* InAl<sub>3</sub>P<sub>4</sub> (P-43m, No. 215), Y substituting for In (YIn), ordered alloy, chemical potentials referenced to the elemental phases: rev-vdW-DF2 with HSE06 band edges (remark: not checked against measurements) midgap formation energy -0.82 eV, thermodynamically stable charge state at E<sub>F</sub> = E<sub>VBM</sub> + E<sub>g</sub>/2 0.00 e